Formula, Case, Method, Remark, "log10 defect diffusivity (cm²/s), 100 °C, E_F at conduction band minimum, trapping at q = -1", "log10 defect diffusivity (cm²/s), 200 °C, E_F at conduction band minimum, trapping at q = -1", "log10 defect diffusivity (cm²/s), 300 °C, E_F at conduction band minimum, trapping at q = -1", "log10 defect diffusivity (cm²/s), 400 °C, E_F at conduction band minimum, trapping at q = -1"
hydrogen interstitial (H_i) in a-In-Ga-Mg-O with In:Ga:Mg = 1:1:1, 154-atom sample no. 6, DD-PBE0 + transition-state theory with r2SCAN prefactors, "a learned potential made the glass; the activation energy is too high, to judge by measurements on In-Ga-Zn oxides", -32.7, -25.9, -21.5, -18.4